Computed values

formula & symmetry & system & theory & cubic-to-harmonic force ratio in percent at classical thermal displacements & Γ_4ph as a percentage of Γ_total for heat-carrying phonons & tunnelling contribution as a percentage of thermal conductivity \\
\hline
Zr2NiRuBi2 & I-42d & at 300 K & r²SCAN & 13 & 4 & 2 \\
MgO6Si2Zn & C2/c, no. 15 & 600 K & r²SCAN & 18 & 16 & 22 \\
Bi2SSe2 & R-3m, no. 166 & 300 K & r2SCAN+rVV10 & 18 & 8 & 6 \\
cubic F10KY3 & - & 300 K & r²SCAN & 18 & 11 & 18 \\
CsCuLa2Se4 & Cmcm, no. 63 & 300 K & r2SCAN+rVV10 & 22 & 11 & 8 \\
NaO4SiYb & Pnma, no. 62 & 300 K & r²SCAN & 15 & 5 & 5 \\
Mo3Se6Te2W & P-6m2, no. 187 & 300 K & r2SCAN+rVV10 & 13 & 2 & 0.00 \\
F5O2Y3 & Pnma, no. 62 & 300 K & r²SCAN & 14 & 14 & 20 \\
Se4Sr5Te & I4/m, no. 87 & 600 K & r2SCAN+rVV10 & 26 & 20 & 8 \\
MgSe4SnZn & I-4, no. 82 & 600 K & r2SCAN+rVV10 & 28 & 15 & 4 \\
Mg2O8V3 & C2/m, no. 12 & 300 K & r2SCAN+U & 15 & 5 & 9 \\
gamma-Zn3(PO4)2 & P21/c & at 300 K & r²SCAN & 13 & 20 & 33 \\
In2MgO6Sn & R3, no. 146 & 300 K & r²SCAN & 16 & 4 & 2 \\
Ga2SSe2 & Cc, no. 9 & 300 K & r²SCAN & 18 & 20 & 2 \\
rock-salt CTi & Fm-3m, no. 225 & 300 K & r²SCAN & 9 & 2 & 0.00 \\
MoO(PO4) & Cc & at 600 K & r2SCAN+U & 19 & 30 & 20 \\